Computed values

* 4H-SiC (space group P63mc): PBE+D4 total-energy difference E − E_R3m 0.04 meV per atom